First-principles data

Calculations on CuMgZnAlS4 in I-4 with DFT-PBEsol yield a m_e* of 0.21 m0.
With optB88-vdW, we obtain for KSnBrI2 in P21/m a m_e* of 0.66 m0.
With DFT-r2SCAN, we obtain for In2GaAl2Sb5 in I-4m2 a m_e* of 0.05 m0.
With DFT-PBEsol, we obtain for Fr2CsScF6 in I4/m a m_e* of 0.40 m0.